BF3 adsorbed on bare θ-TaN(0001), ending in Ta, coverage 1.12 per nm², intact; r²SCAN+rVV10 (remark: the surface is metastable, as it has a lower form); slab deformation energy 0.12 eV; adsorbate contribution to the deformation energy 1.97 eV; adsorbate-surface interaction energy E_int at the adsorbed geometry -3.67 eV; nonlocal dispersion contribution to the adsorption energy -0.29 eV; adsorption ΔZPE -0.01 eV; highest normal-mode wavenumber of the adsorbate in the harmonic approximation 985 cm-1
EtCOOH adsorbed on Si(100)-(2×1), with one OH and one H on each dimer, and every OH on the same side of the row, coverage 0.85 × 10¹⁴ cm⁻², molecular state; r²SCAN+rVV10 (remark: at best metastable, as a reacted form is lower in r2SCAN+rVV10); slab deformation energy 0.17 eV; adsorbate contribution to the deformation energy 0.10 eV; adsorbate-surface interaction energy E_int at the adsorbed geometry -1.06 eV; nonlocal dispersion contribution to the adsorption energy -0.25 eV
Si2Cl6 on Ru(0001)-(1×1)-H with H in fcc hollow sites, coverage 0.99 × 10¹⁴ cm⁻², molecular state; r²SCAN+rVV10; slab deformation energy 0.00 eV; adsorbate contribution to the deformation energy 0.07 eV; adsorbate-surface interaction energy E_int at the adsorbed geometry -0.63 eV; nonlocal dispersion contribution to the adsorption energy -0.54 eV
HfCl4 on clean RuO2(110), coverage 0.85 × 10¹⁴ cm⁻², molecular state; r²SCAN+rVV10 (remark: partly dissociated, with a bond stretched by over 18%; the slab's magnetism is unchecked; the slab's magnetism is probably much exaggerated); slab deformation energy 0.96 eV; adsorbate contribution to the deformation energy 3.96 eV; adsorbate-surface interaction energy E_int at the adsorbed geometry -8.23 eV; nonlocal dispersion contribution to the adsorption energy -0.72 eV; adsorption ΔZPE 0.03 eV; highest normal-mode wavenumber of the adsorbate in the harmonic approximation 362 cm-1
SiCl4 on clean MgO(100), coverage 0.71 × 10¹⁴ cm⁻², molecular state; r²SCAN+rVV10 (remark: a bond of the surface opens); slab deformation energy 1.35 eV; adsorbate contribution to the deformation energy 3.74 eV; adsorbate-surface interaction energy E_int at the adsorbed geometry -6.65 eV; nonlocal dispersion contribution to the adsorption energy -0.44 eV; adsorption ΔZPE 0.03 eV; highest normal-mode wavenumber of the adsorbate in the harmonic approximation 842 cm-1
AsH3 on clean Cu2O(111), coverage 0.81 × 10¹⁴ cm⁻², molecular state; r²SCAN+rVV10 (remark: distant slab atoms move, so it may depend on the cell's size; the surface is metastable, as it has a lower form); slab deformation energy 0.28 eV; adsorbate contribution to the deformation energy 0.09 eV; adsorbate-surface interaction energy E_int at the adsorbed geometry -1.68 eV; nonlocal dispersion contribution to the adsorption energy -0.19 eV; adsorption ΔZPE 0.07 eV; highest normal-mode wavenumber of the adsorbate in the harmonic approximation 2256 cm-1
SiH(NMe2)3 adsorbed on Ge(100)-(2×1), with one H on each dimer atom, coverage 0.78 per nm², intact; r²SCAN+rVV10; slab deformation energy 0.01 eV; adsorbate contribution to the deformation energy 0.03 eV; adsorbate-surface interaction energy E_int at the adsorbed geometry -0.65 eV; nonlocal dispersion contribution to the adsorption energy -0.51 eV
GeEt4 adsorbed on hydroxylated α-Al2O3(0001), with 15.3 bridging OH per nm², coverage 0.73 × 10¹⁴ cm⁻², molecular state; r²SCAN+rVV10; slab deformation energy 0.01 eV; adsorbate contribution to the deformation energy 0.09 eV; adsorbate-surface interaction energy E_int at the adsorbed geometry -0.83 eV; nonlocal dispersion contribution to the adsorption energy -0.51 eV
NiCp2 adsorbed on a free monolayer of MoS2, coverage 0.72 × 10¹⁴ cm⁻², molecular state; r²SCAN+rVV10; slab deformation energy 0.00 eV; adsorbate contribution to the deformation energy 0.00 eV; adsorbate-surface interaction energy E_int at the adsorbed geometry -0.56 eV; nonlocal dispersion contribution to the adsorption energy -0.37 eV
adsorbed Cr(CO)6 on bare Rh(111), coverage 1.01 × 10¹⁴ cm⁻², molecular state; r²SCAN+rVV10 (remark: at best metastable, as a reacted form is lower in r2SCAN+rVV10); slab deformation energy 0.00 eV; adsorbate contribution to the deformation energy 0.02 eV; adsorbate-surface interaction energy E_int at the adsorbed geometry -0.61 eV; nonlocal dispersion contribution to the adsorption energy -0.50 eV
HNEtMe adsorbed on bare Co(0001), coverage 1.19 × 10¹⁴ cm⁻², molecular state; r²SCAN+rVV10; slab deformation energy 0.16 eV; adsorbate contribution to the deformation energy 0.09 eV; adsorbate-surface interaction energy E_int at the adsorbed geometry -1.50 eV; nonlocal dispersion contribution to the adsorption energy -0.43 eV
Zr(NMe2)4 adsorbed on bare anatase TiO2(101), coverage 0.52 × 10¹⁴ cm⁻², molecular state; r²SCAN+rVV10 (remark: partly dissociated, with a bond stretched by over 18%); slab deformation energy 2.67 eV; adsorbate contribution to the deformation energy 3.78 eV; adsorbate-surface interaction energy E_int at the adsorbed geometry -10.22 eV; nonlocal dispersion contribution to the adsorption energy -1.15 eV
TaCl5 on an isolated h-BN monolayer (no support), coverage 0.74 × 10¹⁴ cm⁻², molecular state; r²SCAN+rVV10; slab deformation energy 0.02 eV; adsorbate contribution to the deformation energy 0.10 eV; adsorbate-surface interaction energy E_int at the adsorbed geometry -0.58 eV; nonlocal dispersion contribution to the adsorption energy -0.37 eV; adsorption ΔZPE 0.01 eV; highest normal-mode wavenumber of the adsorbate in the harmonic approximation 426 cm-1
HBr adsorbed on Si0.5Ge0.5(100), with OH on each dimer's Si and H on its Ge, on alternate sides of the row, coverage 0.82 per nm², intact; r²SCAN+rVV10 (remark: one random arrangement of the alloy); slab deformation energy 0.04 eV; adsorbate contribution to the deformation energy 0.04 eV; adsorbate-surface interaction energy E_int at the adsorbed geometry -0.55 eV; nonlocal dispersion contribution to the adsorption energy -0.12 eV; adsorption ΔZPE 0.04 eV; highest normal-mode wavenumber of the adsorbate in the harmonic approximation 1931 cm-1
HfCl4 on α-cristobalite SiO2(101) with 2.4 trimethylsiloxy and 2.4 OH groups per nm², coverage 0.61 × 10¹⁴ cm⁻², molecular state; r²SCAN+rVV10 (remark: distant slab atoms move, so it may depend on the cell's size; one of several forms of this termination); slab deformation energy 0.53 eV; adsorbate contribution to the deformation energy 0.65 eV; adsorbate-surface interaction energy E_int at the adsorbed geometry -2.16 eV; nonlocal dispersion contribution to the adsorption energy -0.68 eV; adsorption ΔZPE 0.02 eV; highest normal-mode wavenumber of the adsorbate in the harmonic approximation 392 cm-1
CH2 on TiN(111) with surface NH groups at full coverage in the next nitrogen lattice positions, coverage 1.08 × 10¹⁴ cm⁻², molecular state; r²SCAN+rVV10 (remark: an idealized termination; at best metastable, as a reacted form is lower in r2SCAN+rVV10); slab deformation energy 1.23 eV; adsorbate contribution to the deformation energy 0.18 eV; adsorbate-surface interaction energy E_int at the adsorbed geometry -3.71 eV; nonlocal dispersion contribution to the adsorption energy -0.16 eV; adsorption ΔZPE 0.26 eV; highest normal-mode wavenumber of the adsorbate in the harmonic approximation 3055 cm-1
PhSH adsorbed on bare W(110), coverage 0.88 × 10¹⁴ cm⁻², molecular state; r²SCAN+rVV10 (remark: at best metastable, as a reacted form is lower in r2SCAN+rVV10); slab deformation energy 0.36 eV; adsorbate contribution to the deformation energy 2.05 eV; adsorbate-surface interaction energy E_int at the adsorbed geometry -6.31 eV; nonlocal dispersion contribution to the adsorption energy -0.89 eV
adsorbed O3 on bare Al(111), coverage 0.91 × 10¹⁴ cm⁻², molecular state; r²SCAN+rVV10 (remark: a lower site may have been missed; at best metastable, as a reacted form is lower in r2SCAN+rVV10); slab deformation energy 0.13 eV; adsorbate contribution to the deformation energy 1.57 eV; adsorbate-surface interaction energy E_int at the adsorbed geometry -6.08 eV; nonlocal dispersion contribution to the adsorption energy -0.16 eV; adsorption ΔZPE 0.02 eV; highest normal-mode wavenumber of the adsorbate in the harmonic approximation 771 cm-1
SiMe3(OMe) adsorbed on Ir(111), with a quarter layer of O in fcc hollows (2×2), coverage 0.98 × 10¹⁴ cm⁻², molecular state; r²SCAN+rVV10 (remark: a bond of the surface opens); slab deformation energy 0.19 eV; adsorbate contribution to the deformation energy 0.12 eV; adsorbate-surface interaction energy E_int at the adsorbed geometry -1.22 eV; nonlocal dispersion contribution to the adsorption energy -0.68 eV
SiMe3(NMe2) adsorbed on hydroxylated monoclinic HfO2(-111), with 2.3 terminal OH, 2.3 bridging OH and 2.3 H2O per nm², coverage 0.76 × 10¹⁴ cm⁻², molecular state; r²SCAN+rVV10; slab deformation energy 0.35 eV; adsorbate contribution to the deformation energy 0.07 eV; adsorbate-surface interaction energy E_int at the adsorbed geometry -1.26 eV; nonlocal dispersion contribution to the adsorption energy -0.51 eV
Si(nPr)(OMe)3 adsorbed on β-Si3N4(0001) with 6.0 F and 6.0 NH per nm², coverage 0.67 per nm², intact; r²SCAN+rVV10; slab deformation energy 0.03 eV; adsorbate contribution to the deformation energy 0.06 eV; adsorbate-surface interaction energy E_int at the adsorbed geometry -0.92 eV; nonlocal dispersion contribution to the adsorption energy -0.50 eV
Si(OEt)4 adsorbed on bare CoSi2(111), ending in a Si-Co-Si trilayer, coverage 0.91 × 10¹⁴ cm⁻², molecular state; r²SCAN+rVV10; slab deformation energy 0.13 eV; adsorbate contribution to the deformation energy 4.96 eV; adsorbate-surface interaction energy E_int at the adsorbed geometry -6.77 eV; nonlocal dispersion contribution to the adsorption energy -0.97 eV
single Cl atom on AlN(0001) whose outermost Al atoms carry OH (75%) and H2O (25%), coverage of 1.00 nm⁻²; r²SCAN+rVV10 (remark: the slab has an unscreened polarization field; the surface is metastable, as it has a lower form; a bond of the surface opens); slab deformation energy 0.39 eV; adsorbate-surface interaction energy E_int at the adsorbed geometry -1.21 eV; nonlocal dispersion contribution to the adsorption energy -0.12 eV; adsorption ΔZPE 0.02 eV; highest normal-mode wavenumber of the adsorbate in the harmonic approximation 178 cm-1
SiH3Cl on clean RuAl(110), coverage 1.00 × 10¹⁴ cm⁻², molecular state; r²SCAN+rVV10 (remark: at best metastable, as a reacted form is lower in r2SCAN+rVV10); slab deformation energy 0.05 eV; adsorbate contribution to the deformation energy 0.02 eV; adsorbate-surface interaction energy E_int at the adsorbed geometry -0.68 eV; nonlocal dispersion contribution to the adsorption energy -0.27 eV; adsorption ΔZPE 0.01 eV; highest normal-mode wavenumber of the adsorbate in the harmonic approximation 2259 cm-1
HCOOH adsorbed on 4H-SiC(0001), with one OH on each top Si atom, coverage 1.02 per nm², intact; r²SCAN+rVV10 (remark: an idealized termination); slab deformation energy 0.18 eV; adsorbate contribution to the deformation energy 0.05 eV; adsorbate-surface interaction energy E_int at the adsorbed geometry -0.86 eV; nonlocal dispersion contribution to the adsorption energy -0.16 eV; adsorption ΔZPE 0.05 eV; highest normal-mode wavenumber of the adsorbate in the harmonic approximation 3085 cm-1
HfCl4 adsorbed on bare bixbyite In2O3(111), coverage 0.56 per nm², intact; r²SCAN+rVV10 (remark: partly dissociated, with a bond stretched by over 18%; at best metastable, as a reacted form is lower in r2SCAN+rVV10); slab deformation energy 0.96 eV; adsorbate contribution to the deformation energy 2.71 eV; adsorbate-surface interaction energy E_int at the adsorbed geometry -6.53 eV; nonlocal dispersion contribution to the adsorption energy -0.49 eV; adsorption ΔZPE 0.01 eV; highest normal-mode wavenumber of the adsorbate in the harmonic approximation 377 cm-1
SiMe3(NH2) adsorbed on bare Cu(111), coverage 1.14 × 10¹⁴ cm⁻², molecular state; r²SCAN+rVV10; slab deformation energy 0.09 eV; adsorbate contribution to the deformation energy 0.10 eV; adsorbate-surface interaction energy E_int at the adsorbed geometry -1.20 eV; nonlocal dispersion contribution to the adsorption energy -0.43 eV
AlCl3 on the SrO-terminated, hydroxylated tetragonal SrTiO3(001) surface (3.3 nm⁻² OH bridging two Sr atoms, 3.3 nm⁻² lattice OH), coverage 0.83 × 10¹⁴ cm⁻², molecular state; r²SCAN+rVV10 (remark: the real surface's reconstruction is left out; the surface is metastable, as it has a lower form); slab deformation energy 1.36 eV; adsorbate contribution to the deformation energy 2.56 eV; adsorbate-surface interaction energy E_int at the adsorbed geometry -8.24 eV; nonlocal dispersion contribution to the adsorption energy -0.46 eV; adsorption ΔZPE 0.04 eV; highest normal-mode wavenumber of the adsorbate in the harmonic approximation 734 cm-1
adsorbed CF2 on bare Mo(110), coverage 0.89 × 10¹⁴ cm⁻², molecular state; r²SCAN+rVV10 (remark: at best metastable, as a reacted form is lower in r2SCAN+rVV10); slab deformation energy 0.13 eV; adsorbate contribution to the deformation energy 0.38 eV; adsorbate-surface interaction energy E_int at the adsorbed geometry -3.21 eV; nonlocal dispersion contribution to the adsorption energy -0.23 eV; adsorption ΔZPE 0.03 eV; highest normal-mode wavenumber of the adsorbate in the harmonic approximation 891 cm-1
SiMe3(NMe2) adsorbed on fluorinated β-Ga2O3(010), with 2.9 terminal F and 8.7 bridging F per nm², coverage 0.73 × 10¹⁴ cm⁻², molecular state; r²SCAN+rVV10 (remark: the surface is metastable, as it has a lower form); slab deformation energy 1.03 eV; adsorbate contribution to the deformation energy 0.61 eV; adsorbate-surface interaction energy E_int at the adsorbed geometry -3.49 eV; nonlocal dispersion contribution to the adsorption energy -0.53 eV
(benzene)(1,3-cyclohexadiene)ruthenium adsorbed on bare monoclinic WO3(001), coverage 0.92 × 10¹⁴ cm⁻², molecular state; r²SCAN+rVV10 (remark: the gap nearly closes, so it's sensitive to the cell and method); slab deformation energy 0.11 eV; adsorbate contribution to the deformation energy 0.39 eV; adsorbate-surface interaction energy E_int at the adsorbed geometry -1.76 eV; nonlocal dispersion contribution to the adsorption energy -0.61 eV
H2O adsorbed on graphite(0001), coverage 0.77 per nm², intact; r²SCAN+rVV10; slab deformation energy 0.00 eV; adsorbate contribution to the deformation energy 0.00 eV; adsorbate-surface interaction energy E_int at the adsorbed geometry -0.14 eV; nonlocal dispersion contribution to the adsorption energy -0.08 eV; adsorption ΔZPE 0.02 eV; highest normal-mode wavenumber of the adsorbate in the harmonic approximation 3889 cm-1